Calculated properties

With r2SCAN, we obtain for HfAg (space group P21/m, monoclinic) an average Ag-site bond length (9 nearest neighbors) of 2.929 Å.